Simulation summary

We ran RPBE ΔSCF on r2SCAN+rVV10 geometries on an O atom (in CH2O; bonded to C, and to 3 Co of the surface) of the adsorbed product of the step OMe* → H2C=O* + H* (earlier: OMe is adsorbed alone) on bare Co(0001) (coverage 1.19 per nm²) (remark: the product may have lower forms) and found that its BE(O 1s) relative to the Fermi edge with single-line experimental calibration is 531.35 eV.

When an O atom (neighbours Zn at 1.88 Å (which has 3 O), Ga at 1.94 Å (4 O), Zn at 2.13 Å (5 O), Zn at 2.15 Å (4 O); 2.12 Å from the defect) at an O vacancy (charge +2; the missing O was bonded to 4 Zn; nearest metals Zn at 1.9 Å, Zn at 2.0 Å, Zn at 2.3 Å, Zn at 2.4 Å and Ga at 2.9 Å) in amorphous Ga-Zn oxide (Ga:Zn = 1:5) is calculated with LAK ΔSCF on r2SCAN geometries (remark: not checked against measurements; a learned potential made the glass; without the cell's charged background, about 0.2 eV higher per unit of positive charge), the ΔBE(O 1s) relative to the O mean in the defect-free film is 0.58 eV.

We ran r2SCAN on r2SCAN+rVV10 geometries on a surface Pt atom (bonded to H and 9 Pt; level with the adsorbate-free surface's top heavy atom; one of 3 alike) beside adsorbed atomic H on clean (111) surface of platinum (adsorbate coverage of 0.94 per nm²) and found that its Pt Bader charge (ground state) is -0.03 e and its Bader charge on Pt in the core-hole state, including the charge of the hole is 0.03 e.

We ran HSE06-D3(BJ) on r2SCAN+rVV10 geometries on a bilayer of GaSe-type Ga2SeTe (Se-Ga-Ga-Te from the bottom) on SnSe2 in AbC CaaC stacking (stacking sequence read from the bottom up, capital letters denote anions, lattice-matched by strain) (remark: not checked against measurements; sensitive to the layer spacing, which this method didn't relax) and found that its energy relative to AbC AbbA stacking is 134.41 meV per unit cell.

We ran B2GP-PLYP-D3(BJ)//ωB97X-D3(BJ) on the gas-phase dissociative ionization e⁻ + Y(SMe)3 → Y(SMe)2 + SMe⁺ (rearranged) + 2 e⁻ (remark: not checked against measurements) and found that its thermochemical threshold at 0 K is 11.80 eV.

We ran r2SCAN with semicore states on a Ga atom (bonded to 4 O at 1.84 to 1.90 Å) in amorphous mixed oxide of indium, gallium and zinc in the atomic proportions 2:3:1 (pristine structure from quench run 5) (remark: such values missed their lab check; a learned potential made the glass) and found that its ⁷¹Ga quadrupolar coupling constant C_Q is -16.6 MHz.

We ran RPBE//rev-vdW-DF2 on the reaction MoH2Cp2* → MoH2(Cp)* + (Cp)* on Si-terminated tetragonal MoSi2(112) precovered with 6.1 Cl per nm² (surface cell area 1.65 nm²) (remark: the surface itself rearranges; the layer rearranges into a higher form than its reference, and a lower one may exist; the search may have missed a lower arrangement of the layer; may include a further rebuilding of the surface; DFT didn't follow the whole path) and found that its E_a,app (from the gas-phase reactant) is 4.45 eV.

When an extra Cl atom in amorphous Ru80P20 (in one cell, at the highest saddle of the easiest endless path, with nearby atoms Ru 2.20, Ru 2.24, Ru 2.24, Ru 2.27, Ru 2.29, Ru 2.74 Å away, without zero-point energy) is calculated with r2SCAN (remark: not checked against measurements; for H in metallic glasses such barriers are mostly above the measured ones; a learned potential made the glass), the activation energy for permeation per atom relative to Cl₂ gas is 4.25 eV.

We ran optB88-vdW//rev-vdW-DF2 on the reaction Cu(dmap)2* → Cu(CH3N(CH3)CH2CH(CH2)O)(dmap)* + H* on Al-terminated θ-CuAl2(001) precovered with 3.8 CH3 per nm² (1.83 nm² cell, dmap: 1-dimethylamino-2-propoxide) (remark: the same calculation in rev-vdW-DF2 missed its lab check on clean surfaces' barriers; the surface itself rearranges; the layer rearranges into a higher form than its reference, and a lower one may exist; a pose with a barely broken bond is lower; an adsorbed state may be short-lived; the search may have missed a lower arrangement of the layer) and found that its activation energy from the adsorbed reactant is 1.54 eV.

When a substitutional Al impurity at the Ge site neighboring a substitutional Ga impurity at the Ge site in rutile GeO₂ (charge 0, spin 1, about Cs symmetry, nucleus: O with 2 Ge at 1.85 to 1.89 Å and 1 Al at 1.89 Å, 2.68 Å from the atom with the most spin, mean of 2 alike) is calculated with HSE06, the ¹⁷O A-tensor eigenvalue of smallest magnitude is -0.28 MHz, the ¹⁷O principal hyperfine coupling constant (middle by magnitude) is 1.70 MHz, the ¹⁷O HFC principal value A_ii (greatest in magnitude) is -6.95 MHz and the A_iso^core(¹⁷O) is 2.66 MHz.

When aqueous-phase Si-N cleavage by HF + HCl in Si(NHSiH₃)₂(NH₂)-NH₂ (SiN cluster model) (3 more waters included explicitly, 1 mol dm⁻³ etchant with its components already associated, proceeds associatively) is calculated with r2SCAN-D4/SMD//B3LYP-D4 (remark: this method missed its lab check; the change with temperature is unreliable; ωB97M-V's Si-N barriers are far below those from measured etch rates), the log10(k_Eyring/s⁻¹) per bond at 80 °C with 1 mol/L pre-associated etchant is 4.3.

When the third transition state in the aqueous cleavage of the Si-O bond of Si(OH)3-OH by water (helped by HF) (3 further explicit waters, etchant at 1 mol/L, associative path; at this point: H transfer) is calculated with ωB97M-V/SMD//B3LYP-D4, the Si-O Wiberg bond order (bond to the leaving group) is 0.49, the IAO partial charge of the central Si is 1.88 e and the partial charge on the leaving oxygen from intrinsic atomic orbital analysis is -0.80 e.